[r2SCAN+rVV10] SrMnF6(11-20) (R-3m), t_film = 3.6 Å: ionization energy = 8.77 eV
[PBEsol+D3(BJ)] CdHgSSe (P3m1), (11-20) surface, 8.5 Å film: ionization energy = 5.78 eV
[HSE06] YAlCO(11-20) (R-3m), t_film = 3.4 Å: ionization energy = 3.71 eV
[LDA] MgVO3(110) (Cmcm), t_film = 4.7 Å: ionization energy = 4.77 eV
[LDA] AgZnVO4, (100) film, about 8 Å thick, with S for the outermost O: ionization energy = 6.45 eV
[PBEsol] BeHg3Te4 (I-42m), (100) surface, 12.6 Å film (remark: doubtful: the cells may differ in a second way, such as a distortion that only some of them made, so their differences needn't come from the stated change): ionization energy = 5.04 eV
[SOGGA] B2S2O9 (C2), sheet, layer count 2: ionization energy = 9.47 eV
[HSE06] LiCrSe2, (11-20) film, parent-cubic {110} orientation, thickness of about 7 Å, with replacement of the outermost lithium by copper: ionization energy = 5.64 eV